With r2SCAN, we obtain for Hf3Co8Ga [R3m] a ΔV/V_0 on N insertion of 4.6 %, an average binding energy per N atom in the voids of 0.52 eV, an inserted N per f.u. of 1, an energy above competing phases after full N insertion of 243 meV/atom and an abs(ΔV)/number of N atoms inserted of 7.32 Å³.